{"compound": "4H-SiC", "system": "phosphorus dopant on a carbon site next to hydrogen at an interstitial site, 4H polytype, charge +1, spin 1/2, on the hexagonal site of C, about Cs symmetry, nucleus: C with 4 Si at 1.86 to 1.90 Å, 4.8 Å from the atom with the most spin", "method": "hybrid DFT (HSE06)", "remark": "this charge is never the stable one", "carbon-13 contact hyperfine coupling [MHz]": 13.6, "anisotropic ¹³C HFC A_aniso (A∥ = A_iso + 2A_aniso) [MHz]": 2.67, "net unpaired spin inside the atomic Voronoi polyhedron [electrons]": 0.026, "l = 0 projected spin population in the atom's PAW sphere [electrons]": 0.002, "p-projected spin magnetization within the atom's PAW sphere [electrons]": 0.013}
{"compound": "diamond (C)", "system": "arsenic at a substitutional site, charge 0, spin 1/2, about C3v symmetry, nucleus: C with 3 C at 1.52 Å and 1 As at 1.79 Å, 1.79 Å from the atom with the most spin", "method": "PBEsol on HSE06 geometries", "remark": "the cell is far too small for this state", "carbon-13 contact hyperfine coupling [MHz]": 73.4, "anisotropic ¹³C HFC A_aniso (A∥ = A_iso + 2A_aniso) [MHz]": 1.69, "net unpaired spin inside the atomic Voronoi polyhedron [electrons]": 0.026}